DFT results

TiMnRhSi (F4̄3m) was studied in DFT-LDA (remark: doubtful: the gap is so narrow that the bands may be inverted), where its directionally averaged hole effective mass (harmonic mean) equals 0.302 mₑ.